We ran PBEsol ΔSCF on r²SCAN+rVV10 geometries on a surface In atom (bonded to 5 O, and to O of the adsorbate; 1.2 Å below the adsorbate-free surface's top heavy atom; In-O 2.09 to 2.48 Å, In-adsorbate O 2.12 Å) beside intact adsorbed HCOOH on bixbyite-phase In2O3(111) after hydroxylation, with 3.4 OH/nm² in bridging positions (adsorbate coverage of 0.56 per nm²) (remark: at best metastable, as a reacted form is lower) and found that its core-level In 3d5/2 binding-energy shift (relative to the substrate's own line) is 0.48 eV.